## L21 TmPd₂In
WC results
density of states within about 0.4 eV of the Fermi level: 1.487 states/eV per atom
spin polarisation near the Fermi level: -66.77 %
largest spin moment on one atom: 1.713 μB

## CuNbO3 (space group R-3)
AM05 results
remark: doubtful
hole mass (harmonic mean over directions): 4.472 m_e

## NiRhF6 (space group R-3)
r²SCAN results
magnetic moment: 0.38 μB/atom

## TiSiNbGe₃ (space group C2)
GGA-PBEsol results
formation energy: -0.51 eV/atom

## La2CoNiN (space group P4/mmm), neutral Co-on-La antisite, 30-atom cell
GGA-PBEsol results
density of states within about 0.4 eV of the Fermi level: 0.730 states/eV per atom
spin polarisation near the Fermi level: -9.25 %
net spin moment of the cell: 1.879 μB
largest spin moment on one atom: 1.371 μB

## Li3PTe4 (space group Pmn21)
r²SCAN results
volume: 30.0 Å³/atom

## Nb₂TiSe₆ (space group C2/m), two-dimensional (2D) nanosheet, 1-layer
r²SCAN+D3(BJ) results
cleavage energy: 0.47 J/m2

## Co2Ag2Cu (space group R3m), (11-20) surface, 6.6 Å film
r²SCAN results
surface energy: 1.24 J/m2

## Zr₈NO₂, (101̄0)-cut slab, thickness ≈ 12 Å, indices referred to the ordered cell
r²SCAN results
density of states within about 0.2 eV of the Fermi level: 0.891 states/eV per atom

## Y₃SnGe₃ (space group Cmcm)
PET-MAD-S 1.6 (machine-learned potential) results
formation energy: -0.87 eV/atom

## Ti6ZnAs2 (space group P-62m), (10-10) surface, 11.9 Å film
SCAN+rVV10 results
density of states within about 0.2 eV of the Fermi level: 1.064 states/eV per atom

## Hf₃ZrS₂Se₆ (space group P3m1)
r²SCAN+D3(BJ) results
lattice constant a: 3.730 Å
lattice constant c: 24.46 Å